When SnTiCd<sub>2</sub>O<sub>6</sub> (R3) (-1% (0001) biaxial strain) is calculated with PBEsol, the mean electron mass is 0.33 electron masses.

We ran MACE-MPA-0+D3(BJ) (machine-learned potential) on In2GaAlO6 (Cm) (-3% biaxial strain in the (001) plane) and found that its volume is 11.3 Å³ per atom.